Computed values

According to DFT-PBE, B11 AgTi has an average DOS within approximately ±0.4 eV of the Fermi level of 0.589 states/eV per atom.